Simulation summary

r2SCAN-D4//ωB97X-D3(BJ) run on protolysis of Rh(MeCp)(C6H8) with CH3CH2OH in the gas phase, yielding Rh(CH3CH2O)(C6H8) + MeCpH, MeCpH: 1-methylcyclopentadiene, chd: 1,3-cyclohexadiene (remark: the same calculation in ωB97M-V missed its lab check on activation energies; the saddle lies below the separated products) finished: enthalpic barrier at 298 K from infinitely separated reactants along the singlet reaction path = 100.1 kJ mol⁻¹
ωB97M-V//ωB97X-D3(BJ) run on vapor-phase reaction of the amidinate Rh(Me-amd)(CO)2 with PH3 yielding RhH(Me-amd)(PH2)(CO)2, Me-amd: N,N'-dimethylacetamidinate (remark: this method missed its lab check on activation energies) finished: enthalpic barrier at 298 K from infinitely separated reactants along the singlet reaction path = 64.1 kJ mol⁻¹
PBE0-D3(BJ)//ωB97X-D3(BJ) run on gas-phase ligand-exchange reaction WH2Cl4 + SiH4 → WH3Cl3 + SiH3Cl (remark: not checked against measurements; a lower saddle may exist) finished: enthalpic barrier at 298 K from infinitely separated reactants along the singlet reaction path = 18.5 kJ mol⁻¹
PBE0-D3(BJ)//ωB97X-D3(BJ) run on the gas-phase protolysis SiH(N(CH3)2)3 + PH3 → CH3N(CH3)Si(N(CH3)2)(PH2)N(CH3)CH3 + H2 (remark: the same calculation in ωB97M-V missed its lab check on activation energies) finished: enthalpic barrier at 298 K from infinitely separated reactants along the singlet reaction path = 221.4 kJ mol⁻¹
r2SCAN-D4//ωB97X-D3(BJ) run on the gas-phase abstraction Rh(EtCp)(cod) + OH → Rh(cyclo[C(CH2CH2)CHCHCHCH])(cod) + H2O, cod: 1,5-cyclooctadiene (remark: the same calculation in ωB97M-V missed its lab check on activation energies) finished: doublet TS enthalpy relative to isolated reactants (T = 298 K) = -25.9 kJ mol⁻¹
ωB97M-V//ωB97X-D3(BJ) run on abstraction reaction CH3 + Sb(N(CH3)2)3 → Sb(CH3NCH2)(N(CH3)2)2 + CH4 (gas phase) (remark: this method missed its lab check on activation energies) finished: doublet TS enthalpy relative to isolated reactants (T = 298 K) = 32.8 kJ mol⁻¹
r2SCAN-D4//ωB97X-D3(BJ) run on the gas-phase protolysis HfI4 + HBr → HfBrI3 + HI (remark: the same calculation in ωB97M-V missed its lab check on activation energies) finished: enthalpic barrier at 298 K from infinitely separated reactants along the singlet reaction path = 11.2 kJ mol⁻¹
ωB97M-V//ωB97X-D3(BJ) run on homogeneous gas-phase protolytic reaction between AlF3 and HBr producing AlBrF2 and HF (remark: this method missed its lab check on activation energies; the saddle lies below the separated products) finished: enthalpic barrier at 298 K from infinitely separated reactants along the singlet reaction path = -20.0 kJ mol⁻¹
r2SCAN-D4//ωB97X-D3(BJ) run on the gas-phase protolysis MoH2(EtCp)2 + N2H4 → MoH2(NH2NH)(EtCp) + EtCpH, EtCpH: 1-ethylcyclopentadiene (remark: the same calculation in ωB97M-V missed its lab check on activation energies; the saddle lies below the separated products) finished: enthalpic barrier at 298 K from infinitely separated reactants along the singlet reaction path = 127.0 kJ mol⁻¹
PW6B95-D3(BJ)//ωB97X-D3(BJ) run on gas-phase ligand exchange WH2Cp2 + AlI3 → WHCp2I + AlHI2 (remark: not checked against measurements; the saddle lies below the separated products) finished: enthalpic barrier at 298 K from infinitely separated reactants along the singlet reaction path = 16.4 kJ mol⁻¹
CCSD(T)//ωB97X-D3(BJ) run on gas-phase ligand exchange via proton transfer SnCl4 + CH3C(O)OH → Sn(CH3C(O)O)Cl3 + HCl (remark: the same calculation in ωB97M-V missed its lab check on activation energies; its basis overbinds saddles with such heavy atoms, so the barrier is probably too low) finished: enthalpic barrier at 298 K from infinitely separated reactants along the singlet reaction path = 37.1 kJ mol⁻¹
PBE0-D3(BJ)//ωB97X-D3(BJ) run on gas-phase abstraction Ru(CH3)Cp(CO)2 + CH3 → Ru(CH2)Cp(CO)2 + CH4 (remark: the same calculation in ωB97M-V missed its lab check on activation energies) finished: doublet TS enthalpy relative to isolated reactants (T = 298 K) = 29.8 kJ mol⁻¹
PBE0-D3(BJ)//ωB97X-D3(BJ) run on abstraction reaction Ru(cymene)(chd) + OH -> Ru(cyclo[C(CH(CH2)(CH3))CHCHC(CH3)CHCH])(chd) + H2O (gas phase), chd: 1,3-cyclohexadiene, cymene: p-cymene (remark: the same calculation in ωB97M-V missed its lab check on activation energies) finished: doublet TS enthalpy relative to isolated reactants (T = 298 K) = -18.5 kJ mol⁻¹
ωB97M-V//ωB97X-D3(BJ) run on gas-phase abstraction Mo((CH3)3CN)2Cl2 + OH → Mo(CH3C(CH2)(CH3)N)((CH3)3CN)Cl2 + H2O (remark: this method missed its lab check on activation energies) finished: doublet TS enthalpy relative to isolated reactants (T = 298 K) = -8.6 kJ mol⁻¹
PBE0-D3(BJ)//ωB97X-D3(BJ) run on homogeneous gas-phase protolytic reaction between Rh(NH2)2F4 and NH3 producing Rh(NH2)3F3 and HF (remark: the same calculation in ωB97M-V missed its lab check on activation energies) finished: enthalpy of activation at 298 K relative to the separated reactants on the quartet path = 27.2 kJ mol⁻¹
ωB97M-V//ωB97X-D3(BJ) run on the gas-phase protolysis Co(EtCp)2 + CH3OH → Co(CH3O)(EtCp) + EtCpH, EtCpH: 1-ethylcyclopentadiene (remark: this method missed its lab check on activation energies; part of the path wasn't followed, so the barrier may be higher) finished: doublet TS enthalpy relative to isolated reactants (T = 298 K) = 94.2 kJ mol⁻¹
ωB97M-V//ωB97X-D3(BJ) run on gas-phase ligand-exchange reaction Pt(CH2CHCH2)2 + Ga(CH3)3 → Pt(CH2CHCH2)(CH3) + Ga(CH2CHCH2)(CH3)2 (remark: not checked against measurements; the saddle lies below the separated products; a lower saddle may exist) finished: enthalpic barrier at 298 K from infinitely separated reactants along the singlet reaction path = 41.8 kJ mol⁻¹
CCSD(T)//ωB97X-D3(BJ) run on gas-phase ligand-exchange reaction SnH(CH3)3 + BH3 → SnH2(CH3)2 + BH2CH3 (remark: not checked against measurements; its basis overbinds saddles with such heavy atoms, so the barrier is probably too low) finished: enthalpic barrier at 298 K from infinitely separated reactants along the singlet reaction path = 26.3 kJ mol⁻¹
CCSD(T)//ωB97X-D3(BJ) run on gas-phase ligand exchange Si(CH3)3(N(CH3)2) + PH3 → CH3Si(CH3)2PH2 + HN(CH3)2 (remark: the same calculation in ωB97M-V missed its lab check on activation energies) finished: enthalpic barrier at 298 K from infinitely separated reactants along the singlet reaction path = 143.3 kJ mol⁻¹
r2SCAN-D4//ωB97X-D3(BJ) run on reaction Hf(N(CH3)2)4(g) + SiHCl3(g) → Hf(N(CH3)2)3(SiCl3)(g) + HN(CH3)2(g) (remark: not checked against measurements; the saddle lies below the separated products) finished: enthalpic barrier at 298 K from infinitely separated reactants along the singlet reaction path = 32.3 kJ mol⁻¹
PW6B95-D3(BJ)//ωB97X-D3(BJ) run on homogeneous gas-phase protolytic reaction between ReF6 and CH3OH producing Re(CH3O)F5 and HF (remark: the same calculation in ωB97M-V missed its lab check on activation energies; strong spin-orbit coupling is left out) finished: doublet TS enthalpy relative to isolated reactants (T = 298 K) = 32.4 kJ mol⁻¹
PBE0-D3(BJ)//ωB97X-D3(BJ) run on the gas-phase insertion Si(CH3)4 + SiCl2 → CH3Si(CH3)2SiCl2CH3 (remark: the same calculation in ωB97M-V missed its lab check on activation energies) finished: enthalpic barrier at 298 K from infinitely separated reactants along the singlet reaction path = 84.7 kJ mol⁻¹
PW6B95-D3(BJ)//ωB97X-D3(BJ) run on the gas-phase protolysis ZrCl2I2 + HI → ZrClI3 + HCl (remark: the same calculation in ωB97M-V missed its lab check on activation energies) finished: enthalpic barrier at 298 K from infinitely separated reactants along the singlet reaction path = 28.8 kJ mol⁻¹
ωB97M-V//ωB97X-D3(BJ) run on homogeneous gas-phase protolytic reaction between MoO(OH)3Cl and H2O producing MoO(OH)4 and HCl (remark: this method missed its lab check on activation energies; the saddle lies below the separated products) finished: enthalpic barrier at 298 K from infinitely separated reactants along the singlet reaction path = 4.4 kJ mol⁻¹
CCSD(T)//ωB97X-D3(BJ) run on SiBr4 + SiH2Cl2 → SiHCl2SiBr3 + HBr (silylation, gas phase) (remark: not checked against measurements; its basis overbinds saddles with such heavy atoms, so the barrier is probably too low) finished: enthalpic barrier at 298 K from infinitely separated reactants along the singlet reaction path = 268.7 kJ mol⁻¹
PBE0-D3(BJ)//ωB97X-D3(BJ) run on gas-phase ligand exchange via proton transfer Al(CH3)3 + (CH3)2NNH2 → Al(CH3N(CH3)NH)(CH3)2 + CH4 (remark: the same calculation in ωB97M-V missed its lab check on activation energies) finished: enthalpic barrier at 298 K from infinitely separated reactants along the singlet reaction path = -1.7 kJ mol⁻¹
CCSD(T)//ωB97X-D3(BJ) run on gas-phase ligand-exchange reaction HfH(CH3O)3 + AlH3 → HfH2(CH3O)2 + AlH2(CH3O) (remark: not checked against measurements; the saddle lies below the separated products; its basis overbinds saddles with such heavy atoms, so the barrier is probably too low) finished: enthalpic barrier at 298 K from infinitely separated reactants along the singlet reaction path = -52.4 kJ mol⁻¹
r2SCAN-D4//ωB97X-D3(BJ) run on bimolecular gas-phase abstraction step NH2 + Al(C2H5)3 → NH3 + Al(CH3CH)(C2H5)2 (remark: the same calculation in ωB97M-V missed its lab check on activation energies; the saddle lies below the separated products) finished: doublet TS enthalpy relative to isolated reactants (T = 298 K) = -88.9 kJ mol⁻¹
ωB97M-V//ωB97X-D3(BJ) run on homogeneous gas-phase protolytic reaction between Ta(CH3O)Br4 and CH3OH producing Ta(CH3O)2Br3 and HBr (remark: this method missed its lab check on activation energies) finished: enthalpic barrier at 298 K from infinitely separated reactants along the singlet reaction path = -14.5 kJ mol⁻¹
ωB97M-V//ωB97X-D3(BJ) run on gas-phase protonolysis WOF4 + HN(CH3)2 → WO(N(CH3)2)F3 + HF (remark: this method missed its lab check on activation energies; the saddle lies below the separated products) finished: enthalpic barrier at 298 K from infinitely separated reactants along the singlet reaction path = 21.7 kJ mol⁻¹
r2SCAN-D4//ωB97X-D3(BJ) run on the gas-phase abstraction Sn(CH3)4 + CF3 → Sn(CH2)(CH3)3 + CHF3 (remark: the same calculation in ωB97M-V missed its lab check on activation energies) finished: doublet TS enthalpy relative to isolated reactants (T = 298 K) = 20.3 kJ mol⁻¹
ωB97M-V//ωB97X-D3(BJ) run on gas-phase ligand exchange Cu(dmap)2 + BCl3 → Cu(dmap)Cl + BCl2OCH(CH2N(CH3)2)(CH3), dmap: 1-dimethylamino-2-propoxide (remark: not checked against measurements; the saddle lies below the separated products) finished: doublet TS enthalpy relative to isolated reactants (T = 298 K) = -150.6 kJ mol⁻¹